Computed values

We ran r²SCAN on an O atom (bonded to 2 In and 1 Ga; 3.08 Å from the defect) at interstitial H (charge -1; as a hydroxyl; nearest metals Ga at 2.3 Å, Ga at 2.5 Å, In at 2.5 Å, In at 3.2 Å and In at 3.2 Å) in amorphous In-Ga oxide (In:Ga = 1:1) (remark: such values missed their lab check; a learned potential made the glass; metals trap two of the electrons, and in HSE06 such forms are almost never as stable as charge +1; includes a lasting rearrangement of the glass) and found that its quadrupole coupling C_Q of ¹⁷O is 5.75 MHz and its field-gradient asymmetry η is 0.46.
We ran r2SCAN with semicore states on an O atom (bonded to 1 In and 2 Ga at 1.81 to 2.18 Å) in a-In–Ga–Zn–O with cation ratio In:Ga:Zn = 1:2:1 (defect-free, quenched sample 6) (remark: such values missed their lab check; a learned potential made the glass) and found that its quadrupole coupling C_Q of ¹⁷O is 4.82 MHz.
We ran r²SCAN on an O atom (bonded to 3 In and 1 Zn; 2.61 Å from the defect) at an O vacancy (charge +2; the missing O was bonded to 4 In; nearest metals In at 2.6 Å, In at 2.7 Å, In at 2.7 Å, In at 2.8 Å and Zn at 3.4 Å) in a-InZnO (In:Zn = 1:1) (remark: such values missed their lab check; a learned potential made the glass; includes a lasting rearrangement of the glass) and found that its quadrupole coupling C_Q of ¹⁷O is -2.84 MHz and its field-gradient asymmetry η is 0.39.
We ran LAK on r2SCAN geometries on an O atom (bonded to 2 In and 2 Zn; 3.14 Å from the defect) at an O vacancy holding one H (charge -1; as H on metal; the missing O was bonded to 1 In and 3 Zn; nearest metals In at 1.5 Å, Zn at 1.8 Å, Zn at 1.9 Å, Zn at 2.2 Å and In at 3.3 Å) in a-InZnO (In:Zn = 1:3) (remark: such values missed their lab check; a learned potential made the glass; it may ionize in a larger cell; metals trap two of the electrons, and in HSE06 such forms are almost never as stable as charge +1) and found that its quadrupole coupling C_Q of ¹⁷O is 1.52 MHz.
When an O atom (bonded to 3 In and 1 Ga; 2.67 Å from the defect) at an O vacancy holding two H (charge 0; as two H on metals; the missing O was bonded to 2 In and 1 Ga; nearest metals Ga at 2.0 Å, In at 2.0 Å, In at 2.2 Å, Ga at 3.2 Å and Ga at 3.4 Å) in amorphous In-Ga-Zn oxide (In:Ga:Zn = 3:2:1) is calculated with HSE06 on r2SCAN geometries (remark: such values missed their lab check; a learned potential made the glass), the quadrupole coupling C_Q of ¹⁷O is 1.58 MHz.
When an O atom (bonded to 4 In; 3.10 Å from the defect) at an O vacancy holding one H (charge +1; as H on metal; the missing O was bonded to 4 In; nearest metals In at 2.0 Å, In at 2.2 Å, In at 2.3 Å, In at 2.6 Å and In at 3.6 Å) in a-InGaO (In:Ga = 2:1) is calculated with r²SCAN (remark: such values missed their lab check; a learned potential made the glass), the quadrupole coupling C_Q of ¹⁷O is 2.38 MHz and the field-gradient asymmetry η is 0.58.
When an O atom (bonded to 2 In and 2 Zn at 1.97 to 2.27 Å) in a-InZnO (In:Zn = 2:1) (defect-free, quenched sample 3) is calculated with LAK on r2SCAN geometries (remark: such values missed their lab check; a learned potential made the glass), the quadrupole coupling C_Q of ¹⁷O is 3.66 MHz.
When an O atom (bonded to 3 Ga; 3.83 Å from the defect) at interstitial H (charge -1; as H on metal; nearest metals Ga at 1.5 Å, Zn at 2.2 Å, Ga at 2.7 Å, Ga at 3.0 Å and Ga at 3.3 Å) in amorphous Ga-Zn oxide (Ga:Zn = 5:1) is calculated with LAK on r2SCAN geometries (remark: such values missed their lab check; a learned potential made the glass; usually not the lowest form at this charge; includes a lasting rearrangement of the glass), the quadrupole coupling C_Q of ¹⁷O is 5.13 MHz.
We ran LAK on r2SCAN geometries on an O atom (bonded to 2 Ga and 1 Zn; 3.86 Å from the defect) at interstitial H (charge +1; as a hydroxyl; nearest metals Zn at 2.3 Å, Zn at 2.4 Å, Zn at 2.4 Å, Zn at 2.6 Å and Ga at 3.6 Å) in a-GaZnO (Ga:Zn = 1:1) (remark: such values missed their lab check; a learned potential made the glass) and found that its quadrupole coupling C_Q of ¹⁷O is 5.34 MHz.
We ran HSE06 on r2SCAN geometries on an O atom (bonded to 3 In and 1 Zn; 3.41 Å from the defect) at an O vacancy with one H 2.0 Å away (charge -1; as H on metal; the missing O was bonded to 1 In and 2 Ga; the metals nearest to the vacant site are In at 1.5 Å, Ga at 2.0 Å, Ga at 2.6 Å, Zn at 3.3 Å and Ga at 3.4 Å) in a-In–Ga–Zn–O with cation ratio In:Ga:Zn = 2:3:1 (remark: such values missed their lab check; a learned potential made the glass; it may ionize in a larger cell; metals trap two of the electrons, and in HSE06 such forms are almost never as stable as charge +1) and found that its quadrupole coupling C_Q of ¹⁷O is 2.48 MHz.
When an O atom (bonded to 3 Ga; 2.93 Å from the defect) at an O vacancy holding one H (charge -1; as H on metal; the missing O was bonded to 1 Ga and 3 Zn; nearest metals Ga at 1.7 Å, Zn at 1.9 Å, Zn at 2.1 Å, Zn at 2.3 Å and Ga at 3.5 Å) in a-GaZnO (Ga:Zn = 1:2) is calculated with r²SCAN (remark: such values missed their lab check; a learned potential made the glass; metals trap two of the electrons, and in HSE06 such forms are almost never as stable as charge +1), the quadrupole coupling C_Q of ¹⁷O is 5.70 MHz and the field-gradient asymmetry η is 0.29.
We ran HSE06 on r2SCAN geometries on an O atom (bonded to 4 In; 3.47 Å from the defect) at an O vacancy with one H 2.1 Å away (charge -1; as H on metal; the missing O was bonded to 3 In; the metals nearest to the vacant site are In at 1.7 Å, In at 1.8 Å, In at 2.2 Å, In at 3.6 Å and In at 3.9 Å) in a-InZnO (In:Zn = 5:1) (remark: such values missed their lab check; a learned potential made the glass; the structure isn't a minimum in HSE06; metals trap two of the electrons, and in HSE06 such forms are almost never as stable as charge +1) and found that its quadrupole coupling C_Q of ¹⁷O is 3.69 MHz.